First-principles data

scalar-relativistic MP2 run on neutral Al atom interacting with a neutral As atom in vacuum, lowest electronic state found, relative to the separate atoms (remark: not checked against measurements) finished: V(r = 1.8 Å) = 0.249 eV, V(r = 2 Å) = -1.175 eV, V(r = 2.2 Å) = -1.749 eV
ωB97M-V//ωB97X-D3(BJ) run on gas-phase dissociation AlMe2(NSi2H6)⁺ → AlMe2 + NSi2H6⁺ (rearranged) (remark: not checked against measurements) finished: dissociation energy D_0 = 1.95 eV